Computed values

compound	case	theory	remark	photon energy of vertical emission on electron capture at charge -1, if radiative [eV]	vertical electron photoionization energy of the defect in charge state -2 [eV]
monoclinic ZrO2	Cd-for-Zr substitution, spin magnetic moments of 1 and 0 μB in charge states -1 and -2, respectively	DD-r²SCAN	one charge is never the lowest (negative U); such values missed their lab check	3.20	5.60